formula	symmetry	system	method	result
SrPt2ZnIn	I-4m2	Cu substituting for Zn, 1 in 5	MACE-MPA-0 (machine-learned potential)	substitution energy 0.61 eV
BaAgSbSe3(001) slab	No. 11	thickness t = 9.0 Å	HISS+SOC	calculated smallest direct gap 2.121 eV
FePd6Zn5(100) slab	No. 12	thickness t = 6.5 Å	r2SCAN meta-GGA	surface energy 1.32 J/m²
K2NaIrH6	No. 225	-	HSE06 hybrid DFT	volume 13.0 Å³ per atom